DFT results

Task: estimate the HSE06 result for B2 AlPd (space group Pm-3m) (-1% [111] uniaxial strain).
Answer: computed band gap 0.0 eV

Q: What does LDA give for NiFeYBaO5 (space group P4mm) (remark: doubtful)?
A: The computed band gap is 0.0 eV.

Q: What does HSE06 give for Ag2Pt3Ti (space group Cmmm)?
A: The computed band gap is 0.0 eV.

Q: What does WC give for NiPtCo2Si4 (space group Amm2)?
A: The computed band gap is 0.0 eV.

Q: What does HISS give for Cr2OSeBr2 (space group Pmmn) (pressure: 1 GPa)?
A: The computed band gap is 1.6 eV.

Q: What does PBEsol give for CsNO2 (cesium nitrite) (space group P3121)?
A: The computed band gap is 2.3 eV.

Task: estimate the DD-r²SCANH result for AgRbSiCl6 (space group P312) (pressure: 4 GPa).
Answer: computed band gap 5.9 eV

Task: estimate the DD-PBE0 result for Ag2B2S3Se (space group C2) (46% unlike-species pairs, C2 ordering) (remark: doubtful: a label or description may not fit the structure that was computed).
Answer: computed band gap 2.6 eV

Q: What does r²SCAN give for Pd2AgSn6 (space group C2/m)?
A: The computed band gap is 0.0 eV.

Q: What does r²SCAN0 give for Sr4SbAsBr2 (space group I-4m2)?
A: The computed band gap is 2.6 eV.

Task: estimate the r²SCAN+D3(BJ) result for ReWMoNbSe8 (space group Pmm2) ((010) plane strained biaxially by -0.75%).
Answer: computed band gap 0.0 eV

Q: What does rev-vdW-DF2 give for dimorphite (As4S3) (space group Pnma)?
A: The computed band gap is 1.7 eV.

Task: estimate the PBEsol+DMFT result for ordered Ta3W0.5Mo0.5 (space group Fmmm).
Answer: computed band gap 0.0 eV

Task: estimate the WC result for NiPtFeTi (space group P4mm).
Answer: computed band gap 0.0 eV

Q: What does M11 give for YClAt2 (space group R3m) (using the LaClAt2 cell parameters)?
A: The computed band gap is 7.2 eV.

Q: What does r²SCAN give for ZnSnHg3Te5 (space group R3m) (using the Pb3SnZnTe5 cell parameters) (remark: doubtful: a control may not isolate what it is meant to, or may not be quite as described)?
A: The computed band gap is 0.0 eV.

Q: What does rVV10 give for CTe2 (carbon ditelluride) (space group Pbcn) ((001) plane strained biaxially by +1.2%)?
A: The computed band gap is 0.7 eV.

Q: What does HSE06 give for RhKF6 (space group R-3) ((10-10) plane strained biaxially by +2%) (remark: doubtful: the cells may differ in a second way, such as a distortion that only some of them made, so their differences needn't come from the stated change)?
A: The computed band gap is 1.9 eV.

Task: estimate the M06 result for Al8Ga2P4Sb5As (space group C2) ((001) plane strained biaxially by -1%).
Answer: computed band gap 1.9 eV

Q: What does HSE06 give for SnZr3HfO10 (space group R3m)?
A: The computed band gap is 4.4 eV.

Q: What does r²SCAN+D3(BJ) give for La2S2Se (space group R-3m)?
A: The computed band gap is 2.8 eV.

Task: estimate the HSE06 result for PuGe2 (space group C2/c) (+0.75% uniaxial strain along [001]).
Answer: computed band gap 0.0 eV

Q: What does WC give for Cd5S2SeTe2 (space group I4mm)?
A: The computed band gap is 0.0 eV.

Q: What does DD-r²SCANH give for MnLi2Cl4 (space group I-42m)?
A: The computed band gap is 7.8 eV.

Q: What does TM give for Ni3Pt2Mn (space group Pmmm) (pressure: 12 GPa)?
A: The computed band gap is 0.0 eV.

Task: estimate the TM result for MoNb5 (space group Cmmm).
Answer: computed band gap 0.0 eV

Task: estimate the DD-r²SCANH result for C6H2Cl2O4 (space group P21/c) ((001) plane strained biaxially by +2%).
Answer: computed band gap 3.5 eV

Q: What does r²SCAN+D3(BJ) give for Sn2NbS4Se2 (space group P3m1)?
A: The computed band gap is 0.0 eV.

Q: What does PBEsol give for LaYSbBi (space group R3m) (+1% uniaxial strain along [11-20])?
A: The computed band gap is 0.0 eV.

Q: What does r²SCAN give for In3GaAs2Sb2 (space group Amm2) (+2% biaxial strain in the (010) plane, other dimensions held)?
A: The computed band gap is 0.0 eV.

Task: estimate the HSE06 result for NpSbSe (space group P4/nmm).
Answer: computed band gap 0.0 eV

Task: estimate the r²SCAN result for MoNb2O8 (space group Cmm2).
Answer: computed band gap 1.6 eV